Simulation summary

| Compound | Space group | Functional | Remark | Energy of mixing ΔE_mix (reference states: ZrH and ZrF, both in space group P42/mmc) [meV atom⁻¹] |
|---|---|---|---|---|
| Zr4H3F | I-42m | DFT (PBEsol) | doubtful: the cell and its end members may not have kept one structure | -14.08 |